Simulation summary

Task: estimate the B1WC result for I on the S site (I_{S}) (site 2 of 3) in diarsenic pentasulfide (As₂S₅) [C2/c] (1/20 substitution).
Answer: calculated widest gap near the Fermi level 1.166 eV, calculated gap between filled and empty levels 0.722 eV, net spin moment of the cell 0.990 μB and largest spin moment on one atom 0.168 μB
When undoped As2S5 (amorphous) is measured, the optical gap is 2.2 eV (optical absorption edge).

Task: estimate the SG4 result for the ZrTaC (1 1 0) surface [C2/m] (d_slab = 12.1 Å).
Answer: work function 2.90 eV